Q: What does HSE06 give for an O-for-As substitution (O_As) in ZB GaAs (charge 0, spin 1/2, about C3v symmetry, nucleus: Ga with 3 As at 2.46 Å, with the most spin) (remark: this charge is never the stable one; the isotropic part lacks core polarization)?
A: The ⁶⁹Ga principal hyperfine coupling constant (smallest in magnitude) is 1645 MHz, the intermediate-magnitude principal value of the ⁶⁹Ga hyperfine tensor is 1645 MHz and the largest-magnitude principal value of the ⁶⁹Ga hyperfine tensor is 1871 MHz.

Task: estimate the ωB97M-V result for the gas-phase reaction Mg(iPr-amd)2 + H2O → Mg(OH)(iPr-amd) + HiPr-amd (iPr-amd: N,N'-diisopropylacetamidinato) (remark: not checked against measurements; the saddle lies below the separated products; the reactants first form a complex; a lower saddle may have been missed; the barrier from the reactants' complex may be much higher).
Answer: single-step enthalpy of the transition state relative to separated reactants at 298 K -43.4 kJ mol⁻¹, Gibbs free energy of activation at 298 K and 1 bar (one step, relative to separated reactants) 7 kJ mol⁻¹, Gibbs free energy of activation at 500 K and 1 bar (one step, relative to separated reactants) 42 kJ mol⁻¹, Gibbs free energy of activation at 700 K and 1 bar (one step, relative to separated reactants) 76 kJ mol⁻¹ and ΔS^‡ of the elementary step at 298 K and 1 bar, vs. separated reactants -170 J/(mol K)

Task: estimate the r2SCAN+rVV10//rev-vdW-DF2 result for the reaction Ru(acac)2(CO)2(g) + 18 O3(g) → Ru(s) + 12 CO2(g) + 7 H2(g) + 18 O2(g) (acac: acetylacetonate) (remark: this method missed its lab check, putting depositions too far uphill).
Answer: ΔE_elec of reaction -65.50 eV, reaction free energy ΔG(T = 200 °C, pi = 1 bar for each gas) -78.06 eV, reaction free energy ΔG(T = 300 °C, pi = 1 bar for each gas) -80.45 eV and reaction free energy ΔG(T = 400 °C, pi = 1 bar for each gas) -82.82 eV

Q: What does r2SCAN-D4//ωB97X-D3(BJ) give for vapor-phase FeF2(CO)3 splitting into neutral FeF2(CO)2 and CO fragments (remark: not checked against measurements)?
A: The dissociation energy at 0 K is 0.21 eV.

Q: What does r2SCAN ΔSCF on HSE06 geometries give for a Si atom (bonded to 4 O at 1.59 to 1.63 Å; 2.7 Å from the defect's centre; 2.2 Å into the amorphous SiO2 from the interface) at an O vacancy (charge +2; 3.0 Å into the amorphous SiO2 from the interface) in a stack of a-SiO2-coated a-InGaZnO4 (remark: atoms' shifts narrowly missed their lab check; one small model of the interface; includes a wider rearrangement of the stack; atoms move off their sites; the frozen core made Si's shifts 12% too large in test molecules; not converged with the cell's size)?
A: The core-level shift (CLS) of Si 2p from its mean binding energy inside the pristine (defect-free) amorphous SiO2 is 0.78 eV.

Task: estimate the optB88-vdW//rev-vdW-DF2 result for N2H4* → NH2NH* + H* on Rh(111) already carrying 7.9 × 10¹⁴ NH/cm² (lateral cell area: 1.01 nm²) (remark: not checked against measurements; the layer rearranges into a higher form than its reference, and a lower one may exist).
Answer: ΔE_rxn (species adsorbed separately) 0.84 eV

Q: What does B3LYP-D4/C-PCM give for the intermediate in the aqueous cleavage of the Si-Br bond of SiH3-Br by F⁻ (3 further explicit waters, etchant at 1 mol/L, associative path; at this point: adduct)?
A: The Si–Br distance to the leaving group is 2.856 Å, the silicon–fluorine distance in the new bond is 1.713 Å and the new bond–leaving group bond angle is 180 °.

Task: estimate the transition-state theory with Eckart tunneling on PW6B95-D3(BJ)//ωB97X-D3(BJ) result for the insertion SiCl(CH3)3(g) + SiCl2(g) → CH3SiCl(CH3)SiCl2CH3(g) (remark: the same calculation in ωB97M-V missed its lab check on rates; may be far slower at low pressure).
Answer: log10 k_HPL at 100 °C (k in cm³/molecule/s) -29.6, log10 k_HPL at 200 °C (k in cm³/molecule/s) -26.6, log10 k_HPL at 300 °C (k in cm³/molecule/s) -24.6 and log10 k_HPL at 400 °C (k in cm³/molecule/s) -23.2

Task: estimate the r2SCAN result for a Zn atom (bonded to 4 O; 3.37 Å from the defect) at an O vacancy holding one H (charge -1; as H on metal; the missing O was bonded to 1 In and 3 Zn; nearest metals In at 1.4 Å, Zn at 1.8 Å, Zn at 2.1 Å, Zn at 2.7 Å and Zn at 3.3 Å) in amorphous InZnO_x (In/Zn = 1/3) (remark: such values missed their lab check; a learned potential made the glass; it may ionize in a larger cell; metals trap two of the electrons, and in HSE06 such forms are almost never as stable as charge +1).
Answer: C_Q(⁶⁷Zn) 18.9 MHz and quadrupolar asymmetry parameter ηQ 0.68

Q: What does RPBE on rescaled r2SCAN geometries give for an extra C atom in amorphous TaN (in one cell, at the most stable site, with nearby atoms Ta 2.07, Ta 2.08, Ta 2.10, Ta 2.16, Ta 2.22 Å away, without zero-point energy) (remark: not checked against measurements; a learned potential made the glass)?
A: The solution energy at the most stable site (per atom, from diamond) is -0.10 eV.

Q: What does HSEsol give for a Fe-for-Si substitution (Fe_Si) in quartz (SiO2) [P3_221] (most stable geometry for each charge state) (remark: not checked against measurements)?
A: The E(+/0) - E_VBM is 0.56 eV, the ∂(ε(+1/0) − E_VBM)/∂P is 76 meV/GPa and the pressure coefficient of EC − ε(+1/0) is 28 meV/GPa.

Task: estimate the rev-vdW-DF2//r2SCAN+rVV10 result for the reaction H(g) → H(surface) on Ir(100) slab, initially bare, with H surface coverage of 27.2 atoms per square nanometre (A = 1.18 nm² per surface cell) (remark: r2SCAN+rVV10 missed its lab check).
Answer: average ΔE of reaction over the coverage range from zero to the present coverage -2.87 eV

Task: estimate the rev-vdW-DF2//r2SCAN+rVV10 result for NH3 adsorbed on bare Si(111), with adatoms and rest atoms (2×2) (coverage 0.65 per nm², intact) (remark: the same calculation in r2SCAN+rVV10 missed its lab check).
Answer: adsorption energy E_ads (negative = exothermic) -0.73 eV

Task: estimate the HSE06 (relaxed in HSE06) result for an O vacancy in amorphous In-Ga-Zn oxide (In:Ga:Zn = 1:2:1) (171-atom sample no. 7) (remark: a learned potential made the glass; not checked against measurements; the RPA puts such levels lower in energy).
Answer: defect level +2/0 below EC (positive = below the CBM), with each charge state at its minimum-energy site -0.12 eV

Q: What does HSE06 give for Zn/Ge co-substituted wurtzite GaN with cation-site fractions of 4.17% Zn and 4.17% Ge (fully relaxed, single Ga44Zn2Ge2N48 SQS) (remark: not checked against measurements)?
A: The unit-cell edge length a is 3.186 Å and the cell parameter c is 5.180 Å.

Q: What does PBEsol on r2SCAN+rVV10 geometries give for a short-circuited metal-insulator-metal stack (metal: Cu(111), insulator: wurtzite Al0.86Sc0.14N(0001)) (single-domain ordered-alloy slab with 8 cation planes, minority cations forming zigzag chains, fcc copper strained to fit the slab, atomically abrupt interfaces) (remark: not checked against measurements)?
A: The internal electric field along the film normal (positive along the polarization) is -0.6 MV/cm.

Q: What does r2SCAN+rVV10 give for one Ag atom on suspended single-layer 1H-WSe2 containing one W vacancy (landing site when arriving from above)?
A: The Ag Bader charge is 0.33 e, the Ag magnetic moment (Hirshfeld) is 0.04 Bohr magnetons, the total magnetisation is 1 Bohr magnetons, the nearest-neighbor Ag–Se distance is 2.60 Å and the nearest-neighbor Ag–W distance is 3.15 Å.

Task: estimate the r2SCAN+rVV10 result for SiCl4 on the SrO-terminated, hydroxylated tetragonal SrTiO3(001) surface (3.3 nm⁻² OH bridging two Sr atoms, 3.3 nm⁻² lattice OH) (adsorbed as the whole molecule, 0.83 per square nanometre) (remark: the real surface's reconstruction is left out; the surface is metastable, as it has a lower form; at best metastable, as a reacted form is lower in r2SCAN+rVV10; a bond of the surface opens).
Answer: net Bader charge of the adsorbate -0.05 e and vacuum energy level shift on adsorption 2.06 eV

Task: estimate the HSE06 + Boltzmann transport with a constant mean free path result for Ca3Ga5 [Cmcm] (r²SCAN geometry, a < b < c setting) (remark: not checked against measurements).
Answer: [ρ(B) − ρ(0)]/ρ(0) (orbital, B ⊥ J, mean of three axes, Bλ = 100 T nm) 1.8 %, [ρ(B) − ρ(0)]/ρ(0) (orbital, B ⊥ J, mean of three axes, Bλ = 1000 T nm) 59 %, orbital Δρ/ρ (B ∥ I, three-axis average, Bℓ = 100 T nm) 0.67 % and orbital Δρ/ρ (B ∥ I, three-axis average, Bℓ = 1000 T nm) 12 %

Task: estimate the ωB97X-D3(BJ) result for the product complex of the gas-phase protolysis Ir(EtCp)(cod) + N2H4 → Ir(NH2NH)(cod) + EtCpH (singlet; EtCpH: 1-ethylcyclopentadiene, cod: 1,5-cyclooctadiene).
Answer: Ir-C bond length (bond that breaks during the reaction) 2.16 Å, Mayer bond order of the Ir–C bond broken in the reaction 1.33, H-N bond length (bond that breaks during the reaction) 2.63 Å, Mayer bond order of the H–N bond broken in the reaction 0.00, separation of the iridium and nitrogen atoms between which the reaction forms a bond 2.05 Å and Mayer bond order (MBO) of the Ir–N bond created during the reaction 1.22

Q: What does r2SCAN give for C [Fd-3m] (hydrostatic tensile loading)?
A: The length of the most stretched C–C bond at 0% mean linear strain is 1.541 Å, the length of the most stretched C–C bond at 0.8% mean linear strain is 1.553 Å, the length of the most stretched C–C bond at 2% mean linear strain is 1.572 Å, the length of the most stretched C–C bond at 4% mean linear strain is 1.602 Å, the length of the most stretched C–C bond at 6% mean linear strain is 1.633 Å and the length of the most stretched C–C bond at 8% mean linear strain is 1.664 Å.

Task: estimate the r2SCAN+rVV10 result for an Ag(110) substrate with a pseudomorphic Os coating.
Answer: coherency strain relative to fcc (110) with the same volume per atom (tensile positive) 6.8 %

Task: estimate the ωB97M(2)//PBE0-D3(BJ) result for the gas-phase reaction Pb(OEt)4 → PbH(OEt)3 + MeCHO (remark: not checked against measurements).
Answer: enthalpy of reaction at 298 K 49.8 kJ mol⁻¹

Q: What does scalar-relativistic MP2 give for an isolated pair of neutral Pd and Ta atoms (lowest electronic state found, classical scattering by the repulsive part of the potential, by centre-of-mass energy) (remark: not checked against measurements; less sure, as one determinant describes the pair poorly)?
A: The σMT(E = 100 eV) is 4.81 Å², the σMT(E = 300 eV) is 3.25 Å², the σMT(E = 1000 eV) is 1.95 Å² and the σMT(E = 3000 eV) is 1.11 Å².